DFT results

* a 4-layer stack of WS2 in AbA CaC AbA BcB stacking, sites lettered from the bottom, anions in capitals: r2SCAN+rVV10 Δz between the facing atomic planes of layers 1 and 2 (bottom layer = 1) 3.131 Å, Δz between the facing atomic planes of layers 2 and 3 (bottom layer = 1) 3.123 Å, Δz between the facing atomic planes of layers 3 and 4 (bottom layer = 1) 3.131 Å
* 5-layer stack of WSe2 in AbA BcB CbC BcB CbC stacking, sites lettered from the bottom, anions in capitals: DFT-LDA (remark: not checked against measurements) Δz between the facing atomic planes of layers 1 and 2 (bottom layer = 1) 3.082 Å, Δz between the facing atomic planes of layers 2 and 3 (bottom layer = 1) 3.073 Å, Δz between the facing atomic planes of layers 3 and 4 (bottom layer = 1) 3.075 Å, Δz between the facing atomic planes of layers 4 and 5 (bottom layer = 1) 3.067 Å
* a 5-layer stack of MoS2 in AbA BcB CbC BaB AbA stacking, sites lettered from the bottom, anions in capitals: rev-vdW-DF2 (remark: not checked against measurements) Δz between the facing atomic planes of layers 1 and 2 (bottom layer = 1) 3.017 Å, Δz between the facing atomic planes of layers 2 and 3 (bottom layer = 1) 3.040 Å, Δz between the facing atomic planes of layers 3 and 4 (bottom layer = 1) 3.017 Å, Δz between the facing atomic planes of layers 4 and 5 (bottom layer = 1) 3.041 Å
* 5-layer stack of BN in Ab Bc Ab Ca Ac stacking, sites lettered from the bottom, anions in capitals: optB86b-vdW (remark: not checked against measurements) Δz between the facing atomic planes of layers 1 and 2 (bottom layer = 1) 3.258 Å, Δz between the facing atomic planes of layers 2 and 3 (bottom layer = 1) 3.249 Å, Δz between the facing atomic planes of layers 3 and 4 (bottom layer = 1) 3.247 Å, Δz between the facing atomic planes of layers 4 and 5 (bottom layer = 1) 3.271 Å
* 3-layer stack of α-In2Se3 (fourfold side down) in AbBcA CbBaC AbBcA stacking, sites lettered from the bottom, anions in capitals: DFT-LDA (remark: not checked against measurements; rough, as the gap is nearly or fully closed) Δz between the facing atomic planes of layers 1 and 2 (bottom layer = 1) 2.826 Å, Δz between the facing atomic planes of layers 2 and 3 (bottom layer = 1) 2.821 Å
* a stack of MoS2, WS2 and WS2 (bottom to top) in AbA CaC AbA stacking, sites lettered from the bottom, anions in capitals, strained to a common lattice: optB86b-vdW (remark: not checked against measurements) Δz between the facing atomic planes of layers 1 and 2 (bottom layer = 1) 3.051 Å, Δz between the facing atomic planes of layers 2 and 3 (bottom layer = 1) 3.071 Å
* a 3-layer stack of InSe in AbbA BccB CbbC stacking, sites lettered from the bottom, anions in capitals: DFT-LDA (remark: not checked against measurements) Δz between the facing atomic planes of layers 1 and 2 (bottom layer = 1) 2.868 Å, Δz between the facing atomic planes of layers 2 and 3 (bottom layer = 1) 2.948 Å
* 4-layer stack of H-MoTe2 in AbA CaC BcB CbC stacking, sites lettered from the bottom, anions in capitals: r2SCAN+rVV10 Δz between the facing atomic planes of layers 1 and 2 (bottom layer = 1) 3.567 Å, Δz between the facing atomic planes of layers 2 and 3 (bottom layer = 1) 3.564 Å, Δz between the facing atomic planes of layers 3 and 4 (bottom layer = 1) 3.528 Å
* a stack of MoSe2, MoSe2 and WSe2 (bottom to top) in AbA CaC AcA stacking, sites lettered from the bottom, anions in capitals, strained to a common lattice: DFT-LDA (remark: not checked against measurements) Δz between the facing atomic planes of layers 1 and 2 (bottom layer = 1) 3.044 Å, Δz between the facing atomic planes of layers 2 and 3 (bottom layer = 1) 3.057 Å
* stack of α-In2Se3-type In2S3 (fourfold side down), α-In2Se3-type In2S3 (fourfold side up) and α-In2Se3-type In2S3 (fourfold side down) (bottom to top) in AbBcA BaCcB CaAbC stacking, sites lettered from the bottom, anions in capitals: r2SCAN+rVV10 (remark: not checked against measurements) Δz between the facing atomic planes of layers 1 and 2 (bottom layer = 1) 2.985 Å, Δz between the facing atomic planes of layers 2 and 3 (bottom layer = 1) 3.021 Å